DFT results

| formula | functional | result |
|---|---|---|
| the insertion of AlH into ClH2Si-AsH2 | r2SCAN (PySCF) | binding energy E$_{b}$ of the complex 27.52 kJ/mol; insertion TS energy relative to isolated reactants 3.84 kJ/mol; reaction energy ΔE -161.06 kJ/mol |
| C substituting for Si on the film side of the interface between Si and amorphous Ti$_{0.50}$Si$_{0.50}$ (sample 7, site 11, coordinated by 7 Ti and 2 Si) | HSE06 + SOC | energy change on segregation from the bulk -0.371 eV; ΔΦ$_{Bn}$ 0.0432 eV |
| Cu Σ17(410) GB with S substituted for Cu at the loose site | r2SCAN | segregation energy per defect -1.08 eV; interfacial energy of the grain boundary 0.323 J m-2; excess volume 0.982 Å; GB resistance-area product (RA) 0.7663 fΩ m² |
| Si atom jump along Si(1+)–Si(1+)–O (entry 61, d(Si–Si) = 2.31 Å, θ(Si–O–Si) = 150°) in Si(110)/SiO$_{2}$ interface model A at a strain of -0.1% | HSE06 | formation energy referenced to the atom in crystalline Si 4.45 eV; net energy change on hopping -2.20 eV |
| a Σ5(210) grain boundary in Co with P in hole 1 and H in hole 3 | PET-OMATPES (a learned potential) | segregation energy per defect -1.07 eV; interfacial energy of the grain boundary -0.991 J m-2; excess volume 0.820 Å |
| B migration along Si³⁺–O–Ge (Ge substituting for Si⁴⁺) at a rough Si(001)/SiO$_{2}$ interface under +0.4% strain (crossing 28, Si–O–Si angle 163°) | HSE06 (VASP, on relaxed structures) | net energy change on hopping -0.609 eV; migration barrier height ΔE$_{m}$ 0.645 eV |
| CH3F exchanging with F3Si-OH | OrbMol (a learned potential, on PBE0 structures) | activation barrier 2.487 eV; energy change of the reaction -0.226 eV |
| Ge hopping along Si⁰-C(for Si¹⁺)-CH2(for O) at a Si(110)/SiO2 interface, model A (entry 46: Si-Si 2.36 Å, Si-O-Si 146°) at +1.4% strain | HSE06 | net energy change on hopping 0.372 eV; migration barrier height ΔE$_{m}$ 1.81 eV |
| Si⁰→Si¹⁺→O migration step of phosphorus at the (001)-oriented Si/SiO$_{2}$ interface (structural model A, entry no. 27, Si–Si = 2.35 Å, Si–O–Si = 141°) for total charge +1 | PET-MAD (a learned potential) | ΔE$_{f}$ referenced to the atom in the Si crystal and the host at the same charge q 3.15 eV; migration barrier height ΔE$_{m}$ 0.709 eV |
| In for Si in plane 3 (site 4, with 1 Ti and 4 Si as neighbours) at a contact of amorphous Ti0.50Si0.50 on Si, sample 9 | a tunnelling model on r2SCAN (VASP, relaxed, spin orbit: False) | log10 of the specific contact resistance in Ω cm² -9.02 |
| a-Ti$_{0.50}$Si$_{0.50}$/Si interface model 14 with As_Si in plane 3 (site 1, 4 Si in the first shell) | r2SCAN (VASP, relaxed) | energy change on segregation from the bulk -0.318 eV; ΔΦ$_{Bn}$ -0.123 eV; ΔV (doped − undoped) 6.26 Å^3 |
| substitutional tin dopant at the a-Ti$_{0.50}$(Si,Ge)0.50-on-Si$_{0.5}$Ge$_{0.5}$ contact (wide sample 2, atomic layer 5, Si site 1, neighbouring atoms: 1 Ge and 3 Si) | PET-MAD (a learned potential, unrelaxed) | energy change on segregation from the bulk -0.0884 eV |